CoH(PF$_3$)$_4$* → CoH(PF$_3$)$_3$* + PF$_3$* on Si/CoSi$_2$(111) (Si-terminated substrate, 16.1 added Si/nm²), 1.49 nm² cell
functional: rev-vdW-DF2
remark: the barrier may be too high, as the path starts above the reactants' lowest state; the saddle is mainly another motion than the bond's breaking
length of the breaking Co-P bond in the transition state: 2.31 Å
modulus of the imaginary harmonic frequency of the transition structure on a rigid slab: 20 cm^-1
net charge on the adsorbate at the saddle point (Bader partitioning): -0.67 e
ZPVE correction to the forward barrier height: -0.05 eV